Calculated properties

With BEEF-vdW on rev-vdW-DF2 geometries, we obtain for an ordered monolayer of the carboxylic acid C13H26O2 (R-COOH → RCOO* + ½ H2, R = dodecyl) on adsorbate-free ZrN(100) (remark: not checked against measurements; a small difference, which magnifies errors) a reaction energy per added molecule (on going from 3.18 to 3.82 per nm², negative if favourable) of -3.6 eV and a reaction energy per added molecule (on going from 3.82 to 4.77 per nm², negative if favourable) of -3.2 eV.
Calculations on a Zn atom (bonded to 4 O; 3.37 Å from the defect) at an O vacancy (charge 0; the missing O was bonded to 1 Ga and 2 Zn; nearest metals Zn at 1.3 Å, Ga at 1.6 Å, Zn at 2.2 Å, Zn at 3.4 Å and Ga at 3.4 Å) in amorphous Ga-Zn-O with Ga:Zn = 1:2 with DFT (r2SCAN) (remark: such values missed their lab check; a learned potential made the glass) yield a quadrupole coupling C_Q of ⁶⁷Zn of -14.1 MHz and a field-gradient asymmetry η of 0.66.
Calculations on the reaction Pt(acac)2(g) + 3/2 SiH4(g) → Pt(s) + 3/2 SiH3OC(CH3)(CHC(CH3)(O))(g) + 1/2 CH3C(CH2)OH(g) + 1/4 C2H4(g) + 1/2 HCHO(g) (acac: acetylacetonate) with CCSD(T) with measured sublimation enthalpies yield a reaction enthalpy at 298 K of -1.46 eV.
Calculations on an N atom (bonded to N) of intact adsorbed N2 on clean m-HfO2(001) (areal coverage of 0.95 per square nanometer) with PBEsol ΔSCF on r2SCAN+rVV10 geometries (remark: not checked against measurements; the surface is metastable, as it has a lower form; less sure, as electrons probably drifted into a level that the hole pulls down) yield a core-level N 1s binding-energy shift (relative to N bonded to N in gaseous N2) of -2.31 eV.
With r2SCAN with HSE06 band edges, we obtain for a palladium-for-indium substitution in InN (remark: an unsure finite-size correction; a lower state may be missing; this method missed its lab check on levels) a zero phonon line (hole capture at charge +1) of 0.35 eV, a relaxation energy (hole capture at charge +1) of 0.14 eV and a classical barrier to nonradiative capture (hole capture at charge +1) of 0.07 eV.
Calculations on the reaction Si3H8* → SiH3SiHSiH3* + H* on Si-terminated IrSi(011) (axes b < a < c) precovered with 2.5 CH2CHCH2 per nm² (supercell area of 1.57 nm²) with optB88-vdW//rev-vdW-DF2 (remark: the same calculation in rev-vdW-DF2 missed its lab check on clean surfaces' barriers; it may split as it lands; the layer rearranges into a higher form than its reference, and a lower one may exist) yield an activation barrier from the adsorbed reactant of 1.05 eV.
Calculations on substitutional Cl at the O site in a-InGaZnO with In:Ga:Zn = 5:1:6 (O site, original bond lengths 1.82 Å (Ga), 2.13 Å (In), 2.19 Å (In)) with DD-PBE0 (remark: a learned potential made the glass; not checked against measurements; one site in one model; the ion has left its site, so it's more like an interstitial near a neutral vacancy; includes a lasting rearrangement of the glass) yield a transition level below conduction band (+1/-1) of -0.91 eV.
Calculations on F on O's site next to F on O's site in rutile TiO2 [P42/mnm] (charge +1, spin 1/2, about C1 symmetry, nucleus: F with 3 Ti at 2.12 to 2.14 Å, part of the defect, 4.06 Å from the atom with the most spin) with hybrid DFT (HSE06) (remark: this charge is never the stable one) yield a net spin on the atom (in its Voronoi cell) of 0.000 electrons.